DFT results

[HSE] Zn4Se2TeS (Amm2, orthorhombic) (remark: doubtful: it includes the strain energy of another functional's geometry): energy relative to the I-42m order = 20.59 meV/atom